Simulation summary

amorphous indium gallium zinc oxide with an atomic ratio of In:Ga:Zn = 3:1:1, O atom (neighbours Zn at 1.91 Å (which has 4 O), Zn at 1.97 Å (3 O), In at 2.04 Å (4 O); 2.39 Å from the defect) at an O vacancy (charge 0; the missing O was bonded to 2 In and 2 Zn; nearest metals Zn at 1.6 Å, Zn at 1.8 Å, In at 1.8 Å, In at 2.5 Å and Zn at 3.7 Å), broadened by 1 eV, energy scale aligned to the experimental peak of ZnO | r2SCAN with a full core hole (remark: not checked against measurements; a learned potential made the glass) | oxygen K-edge photoabsorption cross section at peak 1 of 2: 0.56 Mb | σ$_{abs}$ at O K-edge peak 2 of 2: 0.90 Mb
amorphous GaZnO_x (Ga/Zn = 5/1), O atom (neighbours Ga at 1.85 Å (which has 4 O), Ga at 1.88 Å (4 O), Ga at 1.93 Å (4 O); 2.43 Å from the defect) at an O vacancy (charge +2; the missing O was bonded to 3 Ga; nearest metals Ga at 2.0 Å, Ga at 2.1 Å, Ga at 2.7 Å, Ga at 2.7 Å and Zn at 3.2 Å), broadened by 1 eV, energy scale aligned to the experimental peak of ZnO | r2SCAN with half a core hole (remark: not checked against measurements; a learned potential made the glass) | oxygen K-edge photoabsorption cross section at peak 1 of 2: 1.09 Mb | σ$_{abs}$ at O K-edge peak 2 of 2: 1.17 Mb
amorphous In-Ga-Zn oxide (In:Ga:Zn = 3:1:2), O atom (of a hydroxyl; neighbours Zn at 2.11 Å (which has 4 O), In at 2.17 Å (5 O), In at 2.34 Å (6 O); H at 0.980 Å; 0.98 Å from the defect) at interstitial H (charge +1; as a hydroxyl; nearest metals Zn at 2.4 Å, In at 2.5 Å, Zn at 2.7 Å, In at 2.8 Å and Ga at 2.8 Å), 1 eV broadening, energy scale calibrated to ZnO's measured peak | r2SCAN with half a core hole (remark: not checked against measurements; a learned potential made the glass) | height of the only peak in the O K-edge absorption cross-section: 1.58 Mb
amorphous GaZnO_x (Ga/Zn = 2/1), O atom (neighbours Ga at 1.80 Å (which has 4 O), Zn at 1.88 Å (4 O), Ga at 2.02 Å (5 O)), quenched, defect-free, sample ID 1, 1 eV broadening applied, energy calibrant: measured ZnO peak | LAK with a full core hole on r2SCAN geometries (remark: not checked against measurements; a learned potential made the glass) | oxygen K-edge photoabsorption cross section at peak 1 of 3: 1.17 Mb | σ$_{abs}$ at O K-edge peak 2 of 3: 0.65 Mb | oxygen K-edge X-ray absorption cross section at peak 3 of 3: 0.51 Mb
amorphous indium gallium zinc oxide with an atomic ratio of In:Ga:Zn = 1:1:2, O atom (neighbours Ga at 1.84 Å (which has 4 O), Ga at 1.88 Å (4 O), Zn at 1.95 Å (4 O)), quenched, defect-free, sample ID 7, 1 eV broadening applied, energy calibrant: measured ZnO peak | r2SCAN with a full core hole (remark: not checked against measurements; a learned potential made the glass) | oxygen K-edge photoabsorption cross section at peak 1 of 3: 1.16 Mb | σ$_{abs}$ at O K-edge peak 2 of 3: 0.89 Mb | oxygen K-edge X-ray absorption cross section at peak 3 of 3: 0.56 Mb
amorphous In-Ga-Zn oxide (In:Ga:Zn = 1:4:1), O atom (neighbours Ga at 1.88 Å (which has 5 O), Ga at 1.91 Å (6 O), Ga at 2.02 Å (5 O)), defect-free, quenched sample 1, 1 eV broadening, energy scale calibrated to ZnO's measured peak | r2SCAN with a full core hole (remark: not checked against measurements; a learned potential made the glass) | oxygen K-edge photoabsorption cross section at peak 1 of 2: 1.29 Mb | σ$_{abs}$ at O K-edge peak 2 of 2: 0.89 Mb
amorphous InZnO_x (In/Zn = 1/2), O atom (neighbours Zn at 1.95 Å (which has 4 O), In at 2.02 Å (5 O), In at 2.04 Å (4 O); 2.39 Å from the defect) at an O vacancy (charge +2; the missing O was bonded to 3 In and 1 Zn; nearest metals In at 2.3 Å, Zn at 2.5 Å, In at 2.7 Å, In at 3.2 Å and In at 3.3 Å), broadened by 1 eV, energy scale aligned to the experimental peak of ZnO | r2SCAN with half a core hole (remark: not checked against measurements; a learned potential made the glass) | oxygen K-edge photoabsorption cross section at peak 1 of 2: 0.79 Mb | σ$_{abs}$ at O K-edge peak 2 of 2: 1.06 Mb
amorphous GaZnO_x (Ga/Zn = 1/1), O atom (neighbours Ga at 1.89 Å (which has 5 O), Ga at 1.97 Å (4 O), Zn at 2.05 Å (4 O), Zn at 2.11 Å (4 O)), quenched, defect-free, sample ID 7, 1 eV broadening applied, energy calibrant: measured ZnO peak | r2SCAN with half a core hole (remark: not checked against measurements; a learned potential made the glass) | height of the only peak in the O K-edge absorption cross-section: 1.31 Mb